First-principles data

- near-interface O vacancy in interface model 2 of SiO2 on Si(001), 1.4 Å from interface 1 in a-SiO2, coordinated by 2 Si: HSE06 (remark: one site in one model; shallow levels aren't counted) defect charge stable across the Si bandgap 0.00 e
- O vacancy near the interface of HfO2/SiO2 on the (110) surface of Si, in a-SiO2, 2.5 Å from the Si(110)/SiO2 interface (top Si face, interface 1), site bonded to 2 Si: HSE06 (remark: one site in one model; shallow levels aren't counted) defect charge stable across the Si bandgap 0.00 e